Simulation summary

Pna21 ZnGeN2(010) on F-43m GaP(100) | r2SCAN+rVV10 with HSE06 band edges | ΔE_v (ZnGeN₂ relative to GaP) -0.958 eV | ΔE_c (ZnGeN₂ relative to GaP) 0.0940 eV
InGaTeO6 (P42nm) | hybrid DFT (HSE06) | calculated direct gap E_g^dir 2.72 eV
Lu2Ti4Ga3N3 (Cmcm) | DFT-PBEsol | net magnetization 0.0 Bohr magnetons per atom
film of a-Ta₀.₉Zr₀.₁O₂.₄₅ on 4H-SiC | DFT (r2SCAN) (remark: a learned potential made the glass) | density of the insulating layer 6.54 g/cm³ | insulator's high-frequency relative permittivity ε_∞ 3.88
hexagonal ruthenium(10-10)/tetragonal barium orthoplumbate (001) junction | r2SCAN+rVV10 (remark: this method failed a lab check: work of separation) | work of interfacial separation 2.19 J/m²
I41/amd Mo2N(001) on P63mc InN(11-20) | r2SCAN+rVV10 (remark: this method failed a lab check: work of separation) | work of interfacial separation 2.80 J/m²
CsK2YNb2O8 (P-3), (0001) surface | DFT (r2SCAN) | surface formation energy 0.4 J/m²
InGaSb (43.75% In)/In₀.₂₅Al₀.₇₅As₀.₄₃₇₅Sb₀.₅₆₂₅, (001) orientation, at the in-plane lattice constant of In₀.₂₅Al₀.₇₅Sb | HSE06 + SOC | ΔE_c (In₀.₂₅Al₀.₇₅As₀.₄₃₇₅Sb₀.₅₆₂₅ relative to In₀.₄₃₇₅Ga₀.₅₆₂₅Sb) 0.420 eV | ΔE_v (In₀.₄₃₇₅Ga₀.₅₆₂₅Sb relative to In₀.₂₅Al₀.₇₅As₀.₄₃₇₅Sb₀.₅₆₂₅) 0.424 eV | calculated bandgap of In₀.₄₃₇₅Ga₀.₅₆₂₅Sb 0.256 eV | calculated bandgap of In₀.₂₅Al₀.₇₅As₀.₄₃₇₅Sb₀.₅₆₂₅ 1.10 eV